- amorphous InGaZnO4 with a low mass density of 4.75 g cm⁻³, In atom (bonded to 5 O; 3.92 Å from the defect) at an O vacancy holding one H (charge -1; as H on metal; the missing O was bonded to 3 In; nearest metals In at 2.0 Å, In at 2.6 Å, In at 2.9 Å, Zn at 3.1 Å and In at 3.6 Å): HSE06 on r2SCAN geometries (remark: such values missed their lab check, which had only other elements; a learned potential made the glass; metals trap two of the electrons, and in HSE06 such forms are almost never as stable as charge +1) quadrupole coupling C_Q of ¹¹⁵In 246 MHz
- pair of neutral Si and Hf atoms in vacuum, lowest state identified, spin-unrestricted SCF: scalar-relativistic CCSD(T) (remark: less sure, as one determinant describes the pair poorly; unlike r2SCAN's) net number of unpaired spins (1.6 Å apart) 0.00
- a 6-atom Pt cluster on bare tetragonal W2N(001), of the β-Mo2N type, lowest form found, unreacted with the surface: PBEsol (remark: the same calculation in r2SCAN+rVV10 missed its lab check; rests on an intact structure that is metastable against reacting with the surface; the surface is metastable, as it has a lower form) binding energy per atom against isolated adatoms (positive if bound) -0.06 eV, energy to detach one atom as an isolated adatom -0.01 eV, energy per atom relative to the bulk metal -0.37 eV, energy to split into adsorbed clusters of 4 and 2 atoms 1.72 eV, energy to split into adsorbed clusters of 3 and 3 atoms 1.35 eV
- gaseous nPrCOOH, name: butyric acid: ωB97M-V//ωB97X-D3(BJ) (remark: not checked against measurements) adiabatic ionization energy (the cation is rearranged) 9.32 eV
- Ru (P63/mmc, #194), Ru diffusion via vacancies, diffusion of the material's own atoms: r2SCAN relaxation volume (in the lowest state) -4.2 Å³, relaxation volume (at the transition state) -1.4 Å³
- (100) facet of CoSi, Co/Si-terminated, with adsorbed CN, slab cell with a surface area of 1.17 nm²: rev-vdW-DF2 work function (0.9 per nm²) 5.15 eV, mean Bader charge per adsorbate (0.9 per nm²) -0.96 e, work function (5.1 per nm²) 6.33 eV, mean Bader charge per adsorbate (5.1 per nm²) -0.93 e, work function (6.8 per nm²) 6.33 eV, mean Bader charge per adsorbate (6.8 per nm²) -0.94 e
- Si(100)-2×1:H, with a single H on every dimer atom, reaction Si-H* + HfCp2Me2 → Si-Me* + HfH(C5H5)2Me (HfCp2Me2 = bis(cyclopentadienyl)dimethylhafnium), at a gas pressure of 10 Pa, in a 1.18 nm² simulation cell: transition-state theory on optB88-vdW//r2SCAN+rVV10 (remark: r2SCAN+rVV10 missed its lab check on sticking probabilities; with estimated vibrations) log10 of the rate constant of the reaction from the adsorbed state in s⁻¹ (250 °C) -0.3
- amorphous SiO2 with 4.1 OH/nm², reaction O-[C3H9Si]* + TaCl5 → O-TaCl4* + [C3H9Si]Cl at a full inhibitor layer of (dimethylamino)trimethylsilane (bound by SiMe3(NMe2) + H* → SiC3H9* + C2H7N; 2.8 per nm²), less one molecule per cell,, in-plane cell area 1.45 nm²: r2SCAN+rVV10 (remark: one patch of a glass that a learned potential made; the slab has a lower form) reacting Si-Cl distance at the transition state 3.60 Å, reacting Ta-O distance at the transition state 2.08 Å, reacting Si-O distance at the transition state 2.88 Å, reacting Ta-Cl distance at the transition state 2.37 Å
- F interstitial in an amorphous Ga-Zn mixed oxide (Ga:Zn = 2:1 by moles of metal), fluoride site at q = -1, F–Zn bond lengths 1.97, 2.03 and 2.48 Å, EF at the CBM, referenced to ½F2: r2SCAN (remark: a learned potential made the glass; not checked against measurements; one site in one model) formation energy (charge -1) -3.61 eV
- gaseous Ru(allyl)I, name: (allyl)iodoruthenium: ωB97M-V//ωB97X-D3(BJ) (remark: a ground state's spin is unsure) change in the cation's energy on relaxing from the neutral's geometry -0.27 eV
- amorphous multicomponent oxide with In, Ga and Zn cations in a mole ratio of 4:2:3, O atom (bonded to 3 In; 3.61 Å from the defect) at interstitial H (charge -1; as H on metal; nearest metals In at 1.9 Å, In at 2.1 Å, In at 3.0 Å, Zn at 3.3 Å and Ga at 3.6 Å): r2SCAN (remark: not checked against measurements; a learned potential made the glass; usually not the lowest form at this charge; without the cell's charged background, about 0.2 eV higher per unit of positive charge; with the core hole its sign may differ) initial-state O 1s binding-energy shift (relative to its element's mean in the defect-free film) -0.31 eV, initial-state O 1s binding-energy shift (relative to the same atom without the defect) 0.02 eV
- cubic-derived (Fm-3m) ZrO2 (111) film with 2 layers of metal ions and vacuum on both sides, unpassivated, symmetry enforced: r2SCAN on r2SCAN+rVV10 geometries (remark: not checked against measurements; keeps its phase only while its symmetry is held) surface energy (mean of both faces) 1.01 J/m2, energy relative to the bulk monoclinic (P21/c) phase 869.4 meV per cation, magnitude of the difference between its faces' vacuum levels 0.00 eV
- the reaction SiCl2I* → SiClI* + Cl* on Si-terminated ZrSi2(021) (axes c < a < b): optB88-vdW//rev-vdW-DF2 (remark: the same calculation in rev-vdW-DF2 missed its lab check; the barrier may be too low, as DFT didn't follow the whole path) activation barrier from the adsorbed reactant 0.29 eV
- bare tungsten(110), reaction SiH(NMe2)3 → Si(NMe2)3* + H* (SiH(NMe2)3 = tris(dimethylamino)silane) at a full inhibitor layer of butanethiol (bound by BuSH → C4H9* + S* + ½ H2; 2.7 per nm²), in-plane cell area 1.48 nm²: r2SCAN+rVV10 Bader charge of the reacting W atom at the transition state 0.28 e, Bader charge of the reacting Si atom at the transition state 2.85 e, Bader charge of the reacting H atom at the transition state -0.43 e
- antifluorite Ir2P, (001) single crystal, in-plane transport perpendicular to [110], fully diffuse surface scattering (p = 0): r2SCAN + a Boltzmann size-effect model (remark: not checked against measurements; its bulk resistivity comes from a calculation that missed its lab check; the lattice has imaginary phonons at 295 K in one or more functionals) square-wire resistivity at 295 K (5 nm wide) 23.5 μΩ cm, square-wire resistivity at 295 K (10 nm wide) 13.6 μΩ cm, square-wire resistivity at 295 K (20 nm wide) 8.55 μΩ cm
- amorphous multicomponent oxide with In, Ga and Zn cations in a mole ratio of 2:3:1, In atom (bonded to 6 O; 3.58 Å from the defect) at interstitial H (charge -1; as H on metal; nearest metals In at 1.8 Å, In at 2.1 Å, Ga at 2.9 Å, In at 3.0 Å and Ga at 3.4 Å): r2SCAN (remark: such values missed their lab check, which had only other elements; a learned potential made the glass; usually not the lowest form at this charge) quadrupole coupling C_Q of ¹¹⁵In -282 MHz, field-gradient asymmetry η 0.40
- amorphous oxide of Ga and Zn in the atomic ratio 1:1, Zn atom (bonded to 4 O; 3.83 Å from the defect) at an O vacancy (charge 0; the missing O was bonded to 2 Ga and 1 Zn; nearest metals Zn at 1.6 Å, Ga at 1.6 Å, Ga at 2.7 Å, Zn at 3.7 Å and Ga at 3.7 Å): HSE06 on r2SCAN geometries (remark: such values missed their lab check; a learned potential made the glass; the sign means little, as η is near 1) quadrupole coupling C_Q of ⁶⁷Zn -20.0 MHz
- monoclinic HfO2, substitutional Ni impurity at the Hf site, charge 0, spin 1, about C1 symmetry, nucleus: Ni with 6 O at 1.86 to 2.18 Å, part of the defect and with the most spin: r2SCAN on HSE06 geometries (remark: transition-metal guests' couplings missed their lab check; the ground state is unsure; the orbital term is left out, and may be large) axial ⁶¹Ni hyperfine coupling b (A∥ = a + 2b) -32.1 MHz
- gas-phase dissociative electron attachment e⁻ + HNiPr2 → NHiPr + iPr⁻, parent molecule: diisopropylamine: CCSD(T)//ωB97X-D3(BJ) (remark: not checked against measurements) thermochemical threshold energy at 0 K 3.69 eV
- the asymmetric 31° grain boundary (-5 -3 4)/(-3 2 1) in θ-CuAl2: LAK + Landauer transport (remark: the same calculation in r2SCAN missed its lab check on pure metals' clean boundaries) specific resistance 1.03 fΩ m², mean electron reflection probability (incident from the (-5 -3 4) grain) 49.8 %, mean electron reflection probability (incident from the (-3 2 1) grain) 48.2 %, Landauer conductance per area 0.4739 ×10¹⁵ S/m²
- N2H4 adsorbed on Mo/N-terminated β-Mo2N(001): detailed balance with unit sticking on RPBE//rev-vdW-DF2 (remark: the same calculation in rev-vdW-DF2 missed its lab check on binding energies) log10 of the desorption rate constant in s⁻¹ (200 °C) 9.2, log10 of the desorption rate constant in s⁻¹ (300 °C) 10.6, log10 of the desorption rate constant in s⁻¹ (400 °C) 11.6
- Cp adsorbed on Ni(111): optB88-vdW//rev-vdW-DF2 (remark: the same calculation in rev-vdW-DF2 missed its lab check) formation energy (against CH4(g) and H2(g)) 4.25 eV
- wurtzite ZnO alloyed with Li and Al at 16.7% and 16.7% of the cation sites, respectively, relaxed lattice parameters and positions (zero stress), one Zn32Li8Al8O48 SQS, no configurational averaging: r2SCAN+rVV10 mean Born effective charge of Zn (perpendicular to c) 2.01 e, mean Born effective charge of Zn (along c) 2.07 e, mean Born effective charge of Li (perpendicular to c) 1.02 e, mean Born effective charge of Li (along c) 1.04 e, mean Born effective charge of Al (perpendicular to c) 2.66 e, mean Born effective charge of Al (along c) 2.75 e
- amorphous multicomponent oxide with In, Ga and Zn cations in a mole ratio of 4:1:1, O atom (bonded to 3 In; 1.74 Å from the defect) at interstitial H (charge +1; as a hydroxyl; nearest metals In at 2.6 Å, In at 2.6 Å, In at 2.7 Å, In at 3.2 Å and In at 3.5 Å): r2SCAN (remark: not checked against measurements; a learned potential made the glass; the structure isn't a minimum in HSE06; without the cell's charged background, about 0.2 eV higher per unit of positive charge; with the core hole its sign may differ) initial-state O 1s binding-energy shift (relative to its element's mean in the defect-free film) 0.23 eV, initial-state O 1s binding-energy shift (relative to the same atom without the defect) 0.17 eV
- gas-phase fragmentation of WOF⁺ to F⁺ and neutral WO: ωB97M-V//ωB97X-D3(BJ) (remark: not checked against measurements; a ground state's spin is unsure) dissociation energy at 0 K 14.41 eV
- Al3Ti thermal ALD with alternating TiF4 and Al(C2H5)3 pulses, TiF4 first, on Al-terminated Al3Ti(110), doses: 10 Pa for 2 s then 100 Pa for 10 s, with 5 s purges: a mean-field microkinetic model on optB88-vdW//rev-vdW-DF2 (worse than guessing on published processes) (remark: this model missed its lab check; saturation is unsure, as dense layers rebuild the surface; self-limited growth, off the film's composition, with solid C favoured) net Al growth per cycle (100 °C) 6.5 atoms/nm², net Ti growth per cycle (100 °C) 1.0 atoms/nm²
- interstitial carbon impurity in an asymmetric Σ75 coincidence boundary of fcc iridium, (3 -4 0)/(2 -11 10), 52.2°, stability rank 1 (of 160 sites, from the most stable down) by ML interatomic potential, 0.9 solute atoms per nm² of area: r2SCAN (remark: not checked against measurements) segregation energy from its most stable site in bulk Ir (negative if bound) -1.83 eV
- TaN (P-6m2, #187), WC-type structure, in hydrostatic tension: r2SCAN (remark: past the first instability in r2SCAN) volume change (at 12% mean linear strain) 40.5 %, volume change (at 14% mean linear strain) 48.1 %, volume change (at 16% mean linear strain) 56.0 %, volume change (at 18% mean linear strain) 64.2 %, volume change (at 20% mean linear strain) 72.7 %
- amorphous multicomponent oxide with In, Ga and Zn cations in a mole ratio of 10:1:1, O atom (bonded to 3 In and 1 Zn at 1.96 to 2.24 Å), quenched sample no. 1, free of defects: HSE06 on r2SCAN geometries (remark: such values missed their lab check; a learned potential made the glass) quadrupole coupling C_Q of ¹⁷O -1.81 MHz
- intermediate in the gas-phase formation of MoF5I and AlFI2 from MoF6 and AlI3 via ligand exchange, total spin 0, having both the existing and the new bonds: r2SCAN-D4//ωB97X-D3(BJ) (remark: not checked against measurements) enthalpy at 298 K relative to the separated reactants -36.2 kJ/mol
- an O vacancy in amorphous In-Ga oxide (In:Ga = 1:2), 180-atom sample no. 6: HISS + transition-state theory with r2SCAN prefactors (remark: a learned potential made the glass; not checked against measurements; the highest saddle's energy is only estimated; corrected for the glass's own relaxation) log10 of the defect's diffusivity in cm²/s (charge +2, at 100 °C) -25.1, log10 of the defect's diffusivity in cm²/s (charge +2, at 200 °C) -19.9, log10 of the defect's diffusivity in cm²/s (charge +2, at 300 °C) -16.5, log10 of the defect's diffusivity in cm²/s (charge +2, at 400 °C) -14.1
- aqueous equilibrium [Ce(H2O)8]³⁺ + C6H5O7³⁻ ⇌ [Ce(C6H5O7)(H2O)6] + 2 H2O, ligand, in any protonation state: citrate: PBE0-D3(BJ)/SMD//B3LYP-D4 with no outer waters (remark: the same calculation in ωB97M-V/SMD missed its lab check; the method's mean absolute error on like measurements is 8.8 log units) log10 of the binding constant at 25 °C 20.1